DFT results

formula	case	theory	remark	E_seg of Ga from mid-film, negative = favorable [eV per Ga]
free-standing wurtzite (P6_3mc) ZnO(10-10) slab with 6 cation layers	2×1 cell, bare, 1 Ga on Zn sites and 1 N on O sites per 34 Å² cell, dopants in the outermost cation layer	r2SCAN on r2SCAN+rVV10 geometries	the same calculation in r2SCAN+rVV10 missed its lab check	-0.744